Computed values

Fm-3m TiN(100) on R3c LiNbO3(11-20)
functional: r2SCAN+rVV10
remark: this method failed a lab check: work of separation
interfacial work of separation: 1.76 J/m2

Mo(110) [Im-3m] with a FeCo(110) [Pm-3m] overlayer
functional: r2SCAN+rVV10
interfacial work of separation: 5.09 J/m2
shortest nearest-neighbor distance across the interface: 2.55 angstrom
contact potential difference Φ(FeCo) − Φ(Mo): 0.506 eV

Fm-3m RbCl(100) on C2/c SrGa4O7(001), fit 2
functional: r2SCAN+rVV10
interfacial work of separation: 0.403 J/m2
shortest nearest-neighbor distance across the interface: 2.31 angstrom
interface dipole: -1.35 eV

MoTe2(0001) [P6_3/mmc] with a Sr2Ru3O10(110) [C2/m] overlayer
functional: r2SCAN+rVV10
remark: this method failed a lab check: work of separation
interfacial work of separation: 0.372 J/m2

Cd2GeAs4(100) [Pnma] with an YB2(10-10) [P6/mmm] overlayer, coincidence cell 2
functional: r2SCAN+rVV10
remark: this method failed a lab check: work of separation
interfacial work of separation: 2.21 J/m2

Ga2AsP(100) [P-4m2] [zincblende (110)] with an Au(110) [Fm-3m] overlayer
functional: r2SCAN+rVV10
remark: this method failed a lab check: work of separation
interfacial work of separation: 1.55 J/m2

Sb2Te3(0001) [R-3m] with a Si3N4(10-10) [P31c] overlayer
functional: r2SCAN+rVV10
interfacial work of separation: 0.916 J/m2
shortest nearest-neighbor distance across the interface: 2.04 angstrom
interface dipole: -0.123 eV

BaO(100) [Fm-3m] with a Re(10-10) [P6_3/mmc] overlayer
functional: r2SCAN+rVV10
remark: this method failed a lab check: work of separation
interfacial work of separation: 1.42 J/m2